First-principles data

Q: What does r²SCAN+rVV10 give for erbium indium fluoride (ErInF6) (Fm-3m)?
A: The formation energy is -3.62 eV per atom.

Q: What does r²SCAN+U+rVV10 give for Ni2(TeO3)Cl2 (P21/m)?
A: The net magnetic moment is 0.00 μB per atom.

Q: What does HSE06 give for kesterite Cu2ZnGeTe4 (non-spin-polarized)?
A: The volume is 27.5 Å³ per atom.

Q: What does r2SCAN give for chalcopyrite BeSnP2?
A: The binding energy of a hydrogen-like donor is 44.3 meV, the orbital radius of a hydrogen-like donor is 13.2 Å and the static permittivity that screens a point charge is 11.8.

Q: What does r2SCAN give for Nb4AlC3 MAX phase?
A: The surface energy of the lowest termination of the easiest face is 2.11 J/m² and the work function of the lowest termination of the easiest face is 3.88 eV.

Q: What does r2SCAN give for a (120) slab of YMg5Pd6 intermetallic (Cmmm)?
A: The work function is 3.71 eV.

Task: estimate the r²SCAN+rVV10 result for PtGe2 (Pnnm).
Answer: bulk modulus 134 GPa

Task: estimate the DD-RSH-CAM with spin-orbit coupling result for SrPbGeO4 (P212121).
Answer: computed excess of the least direct gap over the band gap by DD-RSH-CAM 0.02 eV

Task: estimate the evGW0 result for gold indium oxide (AuInO2) (R-3m).
Answer: computed band gap 1.53 eV

Task: estimate the HSE06 result for barium silver telluride (BaAg2Te2) (Pnma).
Answer: computed band gap 1.45 eV

Task: estimate the r²SCAN+rVV10, against HSE06's band edges result for a Sb atom occupying a Te lattice site (Sb_Te) in magnesium cadmium telluride (MgCd4Te5) (I-4m2).
Answer: defect's acceptor level, above the valence-band top 0.54 eV and defect's deepest level, from the nearer band edge 0.54 eV

Task: estimate the HSE06 result for lanthanum cobalt iridium oxide (La2CoIrO6) (P21/c).
Answer: volume 12.5 Å³ per atom

Task: estimate the r2SCAN result for Sr5InAl5 intermetallic (P-6m2).
Answer: net magnetic moment 0.00 μB per atom

Q: What does HSE06+D3 give for chalcopyrite copper aluminum disulfide?
A: The computed least direct gap is 3.13 eV, the density is 3.58 g/cm³ and the energy above competing phases is -50 meV/atom.
When it is measured, the band gap is 3.45 eV and the density is 3.47 g/cm³ (chalcopyrite).

Q: What does r²SCAN+rVV10 give for lead rhodium telluride (Pb15RhTe24) (P1)?
A: The shear modulus is 11 GPa and the Young's modulus is 29 GPa.

Task: estimate the r2SCAN result for Mn2FeReO6 (P21/c).
Answer: formation energy -1.75 eV per atom